According to vdW-DF-cx, the neutral point defect Va(In) (12-fold site) in In4AuIrSr2 (space group Amm2) (vs. pure elements, 32 atoms/cell) (remark: doubtful: it includes the strain energy of another functional's geometry) has an E_f of 1.91 eV.
According to PBEsol+D3(BJ), the neutral point defect Si(Ge) in Zn2GeSiN4 (space group I-42m) (vs. pure elements, 40 atoms/cell) (remark: doubtful: it includes the strain energy of another functional's geometry) has an E_f of -2.23 eV.